First-principles data

## Pd10 S7 Se1 (#1), -1% [010] uniaxial strain
HSE results
calculated Eg: 0.00 eV